Simulation summary

| crystal | method | remark | result |
|---|---|---|---|
| Co grown pseudomorphically on Re(0001) | r2SCAN+rVV10 | this method missed its lab check on wetting; the reference is hcp Co, though this method puts fcc lower | energy per atom to add monolayer 1 from the unstrained bulk metal (negative if it wets) 0.08 eV; energy per atom to add monolayer 2 from the unstrained bulk metal 0.14 eV; energy per atom to add monolayer 3 from the unstrained bulk metal 0.26 eV; change in surface energy from the first monolayer, against the bulk metal 0.21 J/m² |
| pseudomorphic vanadium on face-centred cubic cobalt (110) | r2SCAN+rVV10 | this method missed its lab check on wetting | energy per atom to add monolayer 1 from the unstrained bulk metal (negative if it wets) 0.16 eV; energy per atom to add monolayer 2 from the unstrained bulk metal 0.15 eV; energy per atom to add monolayer 3 from the unstrained bulk metal 0.15 eV; change in surface energy from the first monolayer, against the bulk metal 0.30 J/m²; binding energy per atom of the first monolayer against free atoms (positive if bound) 4.75 eV; energy per atom to bury the first monolayer under the substrate's top layer 0.04 eV |
| pseudomorphic Re on clean cubic TaN(100) | PBEsol | the same calculation in r2SCAN+rVV10 missed its lab check on wetting; depends on the slab's thickness, as the crystal is unstable; a layer relaxed to another structure in this method; a soft, vacancy-free slab, unlike the real crystal; the slab's layers can slide, which moves energies by 0.2 eV | energy per atom to add monolayer 1 from the unstrained bulk metal (negative if it wets) 1.95 eV; change in surface energy from the first monolayer, against the bulk metal 3.24 J/m²; binding energy per atom of the first monolayer against free atoms (positive if bound) 6.84 eV |
| Ti grown pseudomorphically on Ta(100) | PBEsol | the same calculation in r2SCAN+rVV10 missed its lab check on wetting | energy per atom to add monolayer 1 from the unstrained bulk metal (negative if it wets) -0.61 eV; energy per atom to add monolayer 2 from the unstrained bulk metal 0.21 eV; energy per atom to add monolayer 3 from the unstrained bulk metal 0.10 eV; change in surface energy from the first monolayer, against the bulk metal -0.91 J/m²; binding energy per atom of the first monolayer against free atoms (positive if bound) 6.44 eV; energy per atom to bury the first monolayer under the substrate's top layer 0.80 eV |
| V grown pseudomorphically on Au(100) | RPBE | the same calculation in r2SCAN+rVV10 missed its lab check on wetting | energy per atom to add monolayer 1 from the unstrained bulk metal (negative if it wets) 1.07 eV; change in surface energy from the first monolayer, against the bulk metal 1.94 J/m²; binding energy per atom of the first monolayer against free atoms (positive if bound) 3.76 eV; energy per atom to bury the first monolayer under the substrate's top layer -1.15 eV |
| pseudomorphic Ta on TiN(111) with 1 ML O in place of the next N layer | RPBE | the same calculation in r2SCAN+rVV10 missed its lab check on wetting; an idealized termination | energy per atom to add monolayer 1 from the unstrained bulk metal (negative if it wets) 1.43 eV; change in surface energy from the first monolayer, against the bulk metal 2.97 J/m²; binding energy per atom of the first monolayer against free atoms (positive if bound) 6.04 eV |
| pseudomorphic Mg on Ti(0001) | rev-vdW-DF2 | the same calculation in r2SCAN+rVV10 missed its lab check on wetting; the slab's magnetism may be an artefact | energy per atom to add monolayer 1 from the unstrained bulk metal (negative if it wets) -0.36 eV; energy per atom to add monolayer 2 from the unstrained bulk metal -0.01 eV; energy per atom to add monolayer 3 from the unstrained bulk metal 0.07 eV; change in surface energy from the first monolayer, against the bulk metal -0.78 J/m²; binding energy per atom of the first monolayer against free atoms (positive if bound) 1.73 eV; energy per atom to bury the first monolayer under the substrate's top layer 0.81 eV |
| pseudomorphic Ag on bare TiN(111), ending in Ti | rev-vdW-DF2 | the same calculation in r2SCAN+rVV10 missed its lab check on wetting; the slab's magnetism may be an artefact | energy per atom to add monolayer 1 from the unstrained bulk metal (negative if it wets) -0.61 eV; energy per atom to add monolayer 2 from the unstrained bulk metal -0.03 eV; energy per atom to add monolayer 3 from the unstrained bulk metal 0.05 eV; change in surface energy from the first monolayer, against the bulk metal -1.27 J/m²; binding energy per atom of the first monolayer against free atoms (positive if bound) 3.38 eV |
| pseudomorphic Os on clean cubic TaN(100) | rev-vdW-DF2 | the same calculation in r2SCAN+rVV10 missed its lab check on wetting; depends on the slab's thickness, as the crystal is unstable; includes a change of the substrate itself; a soft, vacancy-free slab, unlike the real crystal; the slab's layers can slide, which moves energies by 0.2 eV | energy per atom to add monolayer 1 from the unstrained bulk metal (negative if it wets) 1.75 eV; change in surface energy from the first monolayer, against the bulk metal 2.91 J/m²; binding energy per atom of the first monolayer against free atoms (positive if bound) 6.97 eV |
| Zn grown pseudomorphically on V(100) | r2SCAN+rVV10 | this method missed its lab check on wetting; the slab's magnetism may be an artefact | energy per atom to add monolayer 1 from the unstrained bulk metal (negative if it wets) -0.70 eV; energy per atom to add monolayer 2 from the unstrained bulk metal -0.10 eV; energy per atom to add monolayer 3 from the unstrained bulk metal 0.08 eV; change in surface energy from the first monolayer, against the bulk metal -1.26 J/m²; binding energy per atom of the first monolayer against free atoms (positive if bound) 2.38 eV; energy per atom to bury the first monolayer under the substrate's top layer 0.81 eV |
| Nb grown pseudomorphically on Mg(0001) | rev-vdW-DF2 | the same calculation in r2SCAN+rVV10 missed its lab check on wetting | energy per atom to add monolayer 1 from the unstrained bulk metal (negative if it wets) 1.85 eV; energy per atom to add monolayer 2 from the unstrained bulk metal -0.30 eV; energy per atom to add monolayer 3 from the unstrained bulk metal 0.23 eV; change in surface energy from the first monolayer, against the bulk metal 3.36 J/m²; energy per atom to bury the first monolayer under the substrate's top layer -0.75 eV |
| pseudomorphic Rh on Fe(100) | rev-vdW-DF2 | the same calculation in r2SCAN+rVV10 missed its lab check on wetting | energy per atom to add monolayer 1 from the unstrained bulk metal (negative if it wets) -0.29 eV; energy per atom to add monolayer 2 from the unstrained bulk metal 0.35 eV; energy per atom to add monolayer 3 from the unstrained bulk metal -0.03 eV; change in surface energy from the first monolayer, against the bulk metal -0.58 J/m²; binding energy per atom of the first monolayer against free atoms (positive if bound) 6.40 eV; energy per atom to bury the first monolayer under the substrate's top layer 0.28 eV |
| Ru grown pseudomorphically on Ag(111) | r2SCAN+rVV10 | this method missed its lab check on wetting | energy per atom to add monolayer 1 from the unstrained bulk metal (negative if it wets) 1.76 eV; energy per atom to add monolayer 2 from the unstrained bulk metal -0.08 eV; energy per atom to add monolayer 3 from the unstrained bulk metal 0.23 eV; change in surface energy from the first monolayer, against the bulk metal 3.92 J/m²; binding energy per atom of the first monolayer against free atoms (positive if bound) 4.91 eV; energy per atom to bury the first monolayer under the substrate's top layer -0.46 eV |
| pseudomorphic Pd on Zn(0001) | rev-vdW-DF2 | the same calculation in r2SCAN+rVV10 missed its lab check on wetting | energy per atom to add monolayer 1 from the unstrained bulk metal (negative if it wets) 0.11 eV; energy per atom to add monolayer 2 from the unstrained bulk metal 0.12 eV; energy per atom to add monolayer 3 from the unstrained bulk metal 0.12 eV; change in surface energy from the first monolayer, against the bulk metal 0.28 J/m²; binding energy per atom of the first monolayer against free atoms (positive if bound) 3.92 eV; energy per atom to bury the first monolayer under the substrate's top layer -0.49 eV |
| Re grown pseudomorphically on Pt(100) | rev-vdW-DF2 | the same calculation in r2SCAN+rVV10 missed its lab check on wetting | energy per atom to add monolayer 1 from the unstrained bulk metal (negative if it wets) 0.94 eV; energy per atom to add monolayer 2 from the unstrained bulk metal -0.27 eV; energy per atom to add monolayer 3 from the unstrained bulk metal 0.04 eV; change in surface energy from the first monolayer, against the bulk metal 1.93 J/m²; binding energy per atom of the first monolayer against free atoms (positive if bound) 7.14 eV; energy per atom to bury the first monolayer under the substrate's top layer -1.52 eV |
| pseudomorphic Re on Nb(110) | rev-vdW-DF2 | the same calculation in r2SCAN+rVV10 missed its lab check on wetting | energy per atom to add monolayer 1 from the unstrained bulk metal (negative if it wets) 0.30 eV; energy per atom to add monolayer 2 from the unstrained bulk metal 0.58 eV; energy per atom to add monolayer 3 from the unstrained bulk metal 0.17 eV; change in surface energy from the first monolayer, against the bulk metal 0.63 J/m²; binding energy per atom of the first monolayer against free atoms (positive if bound) 7.78 eV; energy per atom to bury the first monolayer under the substrate's top layer -0.47 eV |
| Os grown pseudomorphically on Au(100) | rev-vdW-DF2 | the same calculation in r2SCAN+rVV10 missed its lab check on wetting | energy per atom to add monolayer 1 from the unstrained bulk metal (negative if it wets) 2.92 eV; energy per atom to add monolayer 2 from the unstrained bulk metal -0.76 eV; energy per atom to add monolayer 3 from the unstrained bulk metal 1.07 eV; change in surface energy from the first monolayer, against the bulk metal 5.47 J/m²; binding energy per atom of the first monolayer against free atoms (positive if bound) 5.79 eV; energy per atom to bury the first monolayer under the substrate's top layer -0.99 eV |
| pseudomorphic Ag on bare WC(0001), ending in W | rev-vdW-DF2 | the same calculation in r2SCAN+rVV10 missed its lab check on wetting | energy per atom to add monolayer 1 from the unstrained bulk metal (negative if it wets) -0.41 eV; energy per atom to add monolayer 2 from the unstrained bulk metal -0.08 eV; energy per atom to add monolayer 3 from the unstrained bulk metal -0.08 eV; change in surface energy from the first monolayer, against the bulk metal -0.90 J/m²; binding energy per atom of the first monolayer against free atoms (positive if bound) 3.18 eV |
| Os grown pseudomorphically on Ir(111) | rev-vdW-DF2 | the same calculation in r2SCAN+rVV10 missed its lab check on wetting | energy per atom to add monolayer 1 from the unstrained bulk metal (negative if it wets) 0.37 eV; energy per atom to add monolayer 2 from the unstrained bulk metal -0.13 eV; energy per atom to add monolayer 3 from the unstrained bulk metal -0.01 eV; change in surface energy from the first monolayer, against the bulk metal 0.92 J/m²; binding energy per atom of the first monolayer against free atoms (positive if bound) 8.34 eV; energy per atom to bury the first monolayer under the substrate's top layer -0.38 eV |
| Ir grown pseudomorphically on V(110) | RPBE | the same calculation in r2SCAN+rVV10 missed its lab check on wetting | energy per atom to add monolayer 1 from the unstrained bulk metal (negative if it wets) -0.68 eV; energy per atom to add monolayer 2 from the unstrained bulk metal 0.60 eV; energy per atom to add monolayer 3 from the unstrained bulk metal 0.39 eV; change in surface energy from the first monolayer, against the bulk metal -1.68 J/m²; binding energy per atom of the first monolayer against free atoms (positive if bound) 7.21 eV; energy per atom to bury the first monolayer under the substrate's top layer 0.41 eV |
| pseudomorphic Fe on bare TaC(100) | PBEsol | the same calculation in r2SCAN+rVV10 missed its lab check on wetting | energy per atom to add monolayer 1 from the unstrained bulk metal (negative if it wets) 1.11 eV; energy per atom to add monolayer 2 from the unstrained bulk metal -0.42 eV; energy per atom to add monolayer 3 from the unstrained bulk metal 0.35 eV; change in surface energy from the first monolayer, against the bulk metal 1.79 J/m²; binding energy per atom of the first monolayer against free atoms (positive if bound) 4.55 eV |
| Ti grown pseudomorphically on Mo(100) | r2SCAN+rVV10 | this method missed its lab check on wetting; the slab's magnetism may be an artefact | energy per atom to add monolayer 1 from the unstrained bulk metal (negative if it wets) -1.32 eV; energy per atom to add monolayer 2 from the unstrained bulk metal -0.01 eV; energy per atom to add monolayer 3 from the unstrained bulk metal 0.10 eV; change in surface energy from the first monolayer, against the bulk metal -2.14 J/m²; binding energy per atom of the first monolayer against free atoms (positive if bound) 6.19 eV; energy per atom to bury the first monolayer under the substrate's top layer 0.97 eV |
| Mo grown pseudomorphically on Ir(110) | r2SCAN+rVV10 | this method missed its lab check on wetting | energy per atom to add monolayer 1 from the unstrained bulk metal (negative if it wets) -0.45 eV; energy per atom to add monolayer 2 from the unstrained bulk metal 0.44 eV; energy per atom to add monolayer 3 from the unstrained bulk metal 0.25 eV; change in surface energy from the first monolayer, against the bulk metal -0.70 J/m²; binding energy per atom of the first monolayer against free atoms (positive if bound) 6.44 eV; energy per atom to bury the first monolayer under the substrate's top layer -0.41 eV |
| Pd grown pseudomorphically on Al(110) | PBEsol | the same calculation in r2SCAN+rVV10 missed its lab check on wetting | energy per atom to add monolayer 1 from the unstrained bulk metal (negative if it wets) -1.37 eV; energy per atom to add monolayer 2 from the unstrained bulk metal 0.11 eV; energy per atom to add monolayer 3 from the unstrained bulk metal 0.07 eV; change in surface energy from the first monolayer, against the bulk metal -1.92 J/m²; binding energy per atom of the first monolayer against free atoms (positive if bound) 5.81 eV; energy per atom to bury the first monolayer under the substrate's top layer -0.04 eV |
| pseudomorphic Cu on bare ZrN(100) | PBEsol | the same calculation in r2SCAN+rVV10 missed its lab check on wetting | energy per atom to add monolayer 1 from the unstrained bulk metal (negative if it wets) 1.14 eV; energy per atom to add monolayer 2 from the unstrained bulk metal -0.42 eV; energy per atom to add monolayer 3 from the unstrained bulk metal 0.33 eV; change in surface energy from the first monolayer, against the bulk metal 1.75 J/m²; binding energy per atom of the first monolayer against free atoms (positive if bound) 2.93 eV |
| pseudomorphic copper on face-centred cubic cobalt (111) | RPBE | the same calculation in r2SCAN+rVV10 missed its lab check on wetting | energy per atom to add monolayer 1 from the unstrained bulk metal (negative if it wets) -0.11 eV; energy per atom to add monolayer 2 from the unstrained bulk metal 0.00 eV; energy per atom to add monolayer 3 from the unstrained bulk metal 0.01 eV; change in surface energy from the first monolayer, against the bulk metal -0.32 J/m²; binding energy per atom of the first monolayer against free atoms (positive if bound) 3.15 eV; energy per atom to bury the first monolayer under the substrate's top layer 0.43 eV |
| V grown pseudomorphically on Os(0001) | r2SCAN+rVV10 | this method missed its lab check on wetting | energy per atom to add monolayer 1 from the unstrained bulk metal (negative if it wets) -0.16 eV; energy per atom to add monolayer 2 from the unstrained bulk metal -0.12 eV; energy per atom to add monolayer 3 from the unstrained bulk metal 0.09 eV; change in surface energy from the first monolayer, against the bulk metal -0.39 J/m²; binding energy per atom of the first monolayer against free atoms (positive if bound) 5.07 eV; energy per atom to bury the first monolayer under the substrate's top layer -0.37 eV |
| pseudomorphic Ta film on the bare W-terminated WC(0001) surface | RPBE | the same calculation in r2SCAN+rVV10 missed its lab check on wetting | energy per atom to add monolayer 1 from the unstrained bulk metal (negative if it wets) -0.02 eV; energy per atom to add monolayer 2 from the unstrained bulk metal 0.08 eV; energy per atom to add monolayer 3 from the unstrained bulk metal 0.11 eV; change in surface energy from the first monolayer, against the bulk metal -0.05 J/m²; binding energy per atom of the first monolayer against free atoms (positive if bound) 7.50 eV |
| pseudomorphic Al on clean TiN(100) | PBEsol | the same calculation in r2SCAN+rVV10 missed its lab check on wetting | energy per atom to add monolayer 1 from the unstrained bulk metal (negative if it wets) 0.17 eV; energy per atom to add monolayer 2 from the unstrained bulk metal 0.09 eV; energy per atom to add monolayer 3 from the unstrained bulk metal 0.17 eV; change in surface energy from the first monolayer, against the bulk metal 0.31 J/m²; binding energy per atom of the first monolayer against free atoms (positive if bound) 3.64 eV |
| Ir grown pseudomorphically on Ru(0001) | r2SCAN+rVV10 | this method missed its lab check on wetting | energy per atom to add monolayer 1 from the unstrained bulk metal (negative if it wets) -0.27 eV; energy per atom to add monolayer 2 from the unstrained bulk metal 0.10 eV; energy per atom to add monolayer 3 from the unstrained bulk metal 0.03 eV; change in surface energy from the first monolayer, against the bulk metal -0.70 J/m²; binding energy per atom of the first monolayer against free atoms (positive if bound) 7.85 eV; energy per atom to bury the first monolayer under the substrate's top layer 0.31 eV |
| pseudomorphic Ru on clean ZrN(100) | r2SCAN+rVV10 | this method missed its lab check on wetting | energy per atom to add monolayer 1 from the unstrained bulk metal (negative if it wets) 1.60 eV; change in surface energy from the first monolayer, against the bulk metal 2.45 J/m²; binding energy per atom of the first monolayer against free atoms (positive if bound) 5.07 eV |
| Ru grown pseudomorphically on Hf(0001) | r2SCAN+rVV10 | this method missed its lab check on wetting; the slab's magnetism may be an artefact | energy per atom to add monolayer 1 from the unstrained bulk metal (negative if it wets) 0.05 eV; energy per atom to add monolayer 2 from the unstrained bulk metal 1.45 eV; energy per atom to add monolayer 3 from the unstrained bulk metal 0.73 eV; change in surface energy from the first monolayer, against the bulk metal 0.08 J/m²; binding energy per atom of the first monolayer against free atoms (positive if bound) 6.62 eV; energy per atom to bury the first monolayer under the substrate's top layer -0.46 eV |